Calculated properties

AgFePt2O6 (Cmmm) | r²SCAN+U | formation energy -0.8 eV per atom
rhombohedral LaLuO₃ (R3c, rhombohedral) | HSE06 | theoretical least direct gap 5.85 eV [expt.: LaLuO3 (perovskite, Pnma): optical gap = 5.6 eV]
triclinic Y₃Fe₂Mo₂O₁₃ (P1, triclinic) | r²SCAN+U | largest atomic moment 3.93 μB | magnetisation 0.05 T | lead of parallel spins over the best other order -53 meV per magnetic atom
MgAl2H8 (P1) | vdW-DF-cx | theoretical band gap 2.9 eV